At the SevenNet-0 (machine-learned potential) level, a neutral vacant silicon site in cubic CaSi2 (P4332) (24-atom cell, Si-rich) shows a formation energy of 0.26 eV.

According to DFT (PBEsol), a neutral vacant silicon site in ε-CoSi (32-atom cell, Co-rich) has a formation energy of 1.57 eV.